DFT results

When Ni5Al3 in Cmmm, #65 (axes labelled so that a is shorter than b) is calculated with PBEsol (remark: not checked against measurements), the squared Drude plasma energy (along a) is 19.7 eV², the squared Drude plasma energy (along b) is 12.1 eV² and the squared Drude plasma energy (along c) is 18.2 eV².

We ran r2SCAN on an In atom (bonded to 5 O and 1 H; to 5 O without the defect; 2.02 Å from the defect) at interstitial H (charge -1; as H on metal; nearest metals Ga at 1.8 Å, In at 2.0 Å, In at 2.7 Å, In at 3.0 Å and Ga at 3.0 Å) in amorphous In-Ga-Zn oxide (In:Ga:Zn = 2:2:1) (remark: such values missed their lab check, which had only other elements; a learned potential made the glass; usually not the lowest form at this charge) and found that its quadrupole coupling C_Q of ¹¹⁵In is 229 MHz and its field-gradient asymmetry η is 0.81.

When polar orthorhombic (Pca21) ZrO2 with Ga on 3.12% of the cation sites and Nb on 3.12% of the cation sites (stress-free, one quasi-random Zr30GaNbO64 cell) is calculated with r2SCAN+rVV10, the volume per cation site is 33.75 Å³ and the mean polar displacement of the anions from their fluorite sites is 0.274 Å.

When CH adsorbed on Si-terminated hexagonal MoSi2(10-11) is calculated with RPBE//rev-vdW-DF2 (remark: the same calculation in rev-vdW-DF2 missed its lab check), the formation energy (against CH4(g) and H2(g)) is 1.36 eV.

We ran ωB97X-D3(BJ) on gaseous InCl2(StBu)⁺ (doublet, cation of: (tert-butanethiolato)dichloroindium) and found that its zero-point energy is 3.428 eV.

We ran r2SCAN+rVV10 on monoclinic (P21/c) HfO2 with La on 6.25% of the cation sites, Si on 3.12% of the cation sites and compensating vacancies on 1.56% of the O sites (stress-free, one quasi-random Hf29La2SiO63 cell) (remark: not checked against measurements) and found that its Hill bulk modulus is 162 GPa and its Hill shear modulus is 80 GPa.

When the Al(CH3)2Cl···SiH2Cl2 precursor complex on the gas-phase silylation pathway to Al(SiHCl2)(CH3)Cl + CH4 (multiplicity = 1) is calculated with PBE0-D3(BJ)//ωB97X-D3(BJ) (remark: not checked against measurements), the enthalpy at 298 K relative to the separated reactants is -33.4 kJ/mol.

When an O atom (bonded to 1 In and 3 Zn; 2.91 Å from the defect) at an O vacancy holding one H (charge +1; as H on metal; the missing O was bonded to 4 In; nearest metals In at 1.9 Å, In at 2.2 Å, In at 2.5 Å, Zn at 2.9 Å and In at 2.9 Å) in a-InZnO (In:Zn = 1:2) is calculated with r2SCAN (remark: not checked against measurements; a learned potential made the glass; without the cell's charged background, about 0.2 eV higher per unit of positive charge; with the core hole its sign may differ), the initial-state O 1s binding-energy shift (relative to its element's mean in the defect-free film) is -0.07 eV and the initial-state O 1s binding-energy shift (relative to the same atom without the defect) is 0.07 eV.

When interstitial H in a non-crystalline In-Ga-Zn mixed oxide (In:Ga:Zn = 1:1:4 by moles of metal) (site-averaged value) is calculated with r2SCAN (remark: a learned potential made the glass; not checked against measurements; the RPA puts such levels lower in energy), the transition level below conduction band (+1/-1, counting only the hydride at -1) is -0.99 eV.

When the reaction O-H* + Ru(tmm)(CO)3 → O-Ru(CO)3(tmm·H)* (Ru(tmm)(CO)3 = tricarbonyl(trimethylenemethane)ruthenium) at a full inhibitor layer of trimethoxy(phenyl)silane (bound by SiPh(OMe)3 + H* → SiC8H11O2* + CH4O; 2.1 per nm²) on a-SiO2 with an OH site density of 4.1 sites/nm² (slab cell with a surface area of 1.45 nm²) is calculated with r2SCAN+rVV10 (remark: not checked against measurements; one patch of a glass that a learned potential made; the slab has a lower form), the transition-state energy (relative to the separated reactants) is 1.02 eV, the activation barrier (from the adsorbed state) is 1.70 eV, the shift of the transition-state energy by the inhibitor (inhibited less uninhibited surface, each at its best site) is 0.85 eV and the reaction energy (from the separated reactants to the adsorbed products) is -0.03 eV.

We ran B3LYP-D4/C-PCM on the first intermediate in the aqueous cleavage of the Si-N bond of Si(OH)3-NH2 (a cluster model of silicon nitride) by NH2OH (by its O) (3 further explicit waters, etchant at 1 mol/L, associative path; at this point: adduct) and found that its Si-N distance (bond to the leaving group) is 1.967 Å.

We ran RPBE ΔSCF on r2SCAN+rVV10 geometries on a surface Al atom (bonded to 6 Ru and 3 Al, and to 2 C and Co of the adsorbate; 0.2 Å below the adsorbate-free surface's top heavy atom) beside intact adsorbed dicobalt hexacarbonyl tert-butylacetylene on bare RuAl(110) (coverage 1.00 per nm²) (remark: its lab check passed, but had no case like this; at best metastable, as a reacted form is lower) and found that its core-level Al 2p3/2 binding-energy shift (relative to the substrate's own line) is 0.67 eV.

We ran ωB97M-V//r2SCAN+rVV10 on the reaction [C2H5O]* + HfCl4 → Cl* + [C2H5O]HfCl3 at a full inhibitor layer of ethanol (bound by EtOH + OH* → C2H5O* + H2O; 4.7 per nm²) on a-Ta2O5 with an OH site density of 4.7 sites/nm² (slab cell with a surface area of 1.27 nm²) (remark: not checked against measurements; in the adsorbed product the ligand only bridges to the surface; one patch of a glass that a learned potential made; the slab has a lower form) and found that its reaction energy (from the separated reactants to the adsorbed products) is -1.32 eV.

We ran HSE06 on the V_O-V_O associate in monoclinic HfO2 (charge -1, spin 1/2, on the O site with 4 Hf at a mean 2.20 Å and the O site with 4 Hf at a mean 2.20 Å, about Ci symmetry, nucleus: O with 3 Hf at 2.03 to 2.11 Å, 3.6 Å from the atom with the most spin, mean of 2 alike) and found that its isotropic ¹⁷O hyperfine coupling a is -5.31 MHz, its axial ¹⁷O hyperfine coupling b (A∥ = a + 2b) is -1.87 MHz, its quadrupole coupling eQVzz/h of ¹⁷O is 0.84 MHz, its field-gradient asymmetry η is 0.60, its net spin on the atom (in its Voronoi cell) is 0.033 electrons and its net s spin on the atom (in its PAW sphere) is 0.001 electrons.

We ran r2SCAN+rVV10 on atomic O adsorbed on Si0.5Ge0.5(100)-(2×1), with one H on each dimer atom (surface concentration 0.82E14 cm-2) (remark: one random arrangement of the alloy; a bond of the surface opens) and found that its shortest bond from adsorbate O to surface Si is 1.64 Å.

We ran r2SCAN on Pca2₁ ZrO2 with 6.25% Y on cation sites, compensated by vacancies on 1.56% of O sites (Zr30Y2O63 SQS (one configuration), (111) film strained biaxially by -2%, collective polarization reversal, o-t-o path) (remark: not checked against measurements) and found that its switching barrier is 27.6 meV per formula unit, its energy of the reversed state relative to the start, with the dopants left in place is 15.8 meV per formula unit and its spontaneous polarization (half the charge switched along c) is 48.8 μC/cm².

We ran rev-vdW-DF2//r2SCAN+rVV10 on the reaction N-H* + HfCpCl3 → N-Hf(C5H5)Cl2* + HCl (HfCpCl3 = trichloro(cyclopentadienyl)hafnium) on AlN(0001), with NH2 on three in four of the top Al atoms and NH3 on the rest (1.00 nm² cell) (remark: r2SCAN+rVV10 missed its lab check on barriers; the polar slab has an unscreened field) and found that its activation barrier (from the adsorbed state) is 1.11 eV and its transition-state energy (relative to the separated reactants) is 0.55 eV.

When perovskite SrHfO3 with 2 Y substituting for Hf and 1 O vacancy per 8 formula units (lowest-energy ordering sampled, stress-free Pm structure, pseudocubic axes labeled so that a ≤ b ≤ c) is calculated with LDA (remark: not checked against measurements), the lattice constant a is 4.045 Å, the lattice constant b is 4.079 Å, the lattice constant c is 4.089 Å, the volume per formula unit is 67.46 Å³, the mean bond angle at the anions that join octahedra is 153.6 degrees and the largest deviation of a cell angle from 90° is 0.7 degrees.

When a Ga atom (bonded to 4 O at 1.81 to 1.88 Å; 0.7 Å into the amorphous InGaZnO4 from the interface) in a stack of amorphous SiO2 on amorphous InGaZnO4 is calculated with HSE06 (remark: one small model of the interface), the intrinsic-atomic-orbital (IAO) charge of Ga (ground state) is 1.12 e.

We ran HSE06 band edges on the r2SCAN+rVV10 line-up on a zero-bias MIM junction of FE Hf0.5Zr0.5O2(111) (Pca2_1) with Ru(0001) on both sides (6 cation planes thick, ordered alloy, hcp Ru strained to fit the film, abrupt single-domain model, polarization counted from cubic fluorite, with 1/2 O added and 1/2 H added for each outermost cation at its top interface, polarized toward the top interface) (remark: this method missed its lab check; the film became distorted at an interface) and found that its electron barrier (interface that the polarization points away from) is 2.41 eV, its electron barrier (interface that the polarization points toward) is 3.05 eV, its hole barrier (interface that the polarization points away from) is 3.40 eV and its hole barrier (interface that the polarization points toward) is 2.76 eV.

When the gas-phase DEA reaction CFBr3 + e⁻ → CFBr2 + Br⁻ is calculated with r2SCAN-D4//ωB97X-D3(BJ) (remark: not checked against measurements), the thermochemical threshold energy at 0 K is -0.95 eV.

When gaseous SiH2ClBr⁻ (doublet, anion of: bromochlorosilane) is calculated with ωB97X-D3(BJ), the H-Si-H angle is 108 degrees.

We ran rev-vdW-DF2 on an ordered monolayer of the alkyne C20H38 (R-C≡CH → RCC* + ½ H2, R = octadecyl) on (111) face of bare gold (remark: this kind of calculation missed its lab check; without the herringbone reconstruction) and found that its packing density with the lowest energy per molecule (out of 3.92, 4.58 and 5.49) is 4.58 molecules/nm².

When an isolated pair of neutral Na and Ni atoms (lowest electronic state found, head-on collision, by centre-of-mass energy) is calculated with scalar-relativistic ωB97M-V (remark: not checked against measurements), the distance of closest approach (at 1 eV) is 1.757 Å, the distance of closest approach (at 3 eV) is 1.585 Å, the distance of closest approach (at 10 eV) is 1.322 Å, the distance of closest approach (at 30 eV) is 1.092 Å, the distance of closest approach (at 100 eV) is 0.851 Å and the distance of closest approach (at 300 eV) is 0.624 Å.